Simulation summary

## Cs6Cu2SO in P-3m1
SevenNet-l3i5 (machine-learned potential) results
remark: doubtful: the cell and its end members may not have kept one structure
energy of mixing ΔE$_{mix}$ (reference states: Cs$_{3}$CuO and Cs$_{3}$CuS, both in space group P63/mmc): -10.41 meV/atom